bare germanium (001) wafer surface, 2×1 reconstructed, neutral S atom on Ge's site, 1.28 nm² supercell; HSE06-D3(BJ)//r2SCAN+rVV10 (remark: r2SCAN+rVV10 missed its lab check; includes a rearrangement of the surface; its electronic state is in doubt; may include the trapping of the dopant's carrier); E_seg(9→4), site below a dimer row, negative = favourable -1.39 eV